Task: estimate the r2SCAN+rVV10 with HSE06 band edges result for bromine-site chlorine in IrTe6Br3 (R-3c) (in equilibrium with the phases into which the crystal would decompose).
Answer: formation energy in the 0 charge state with the Fermi level at the valence band maximum 0.10 eV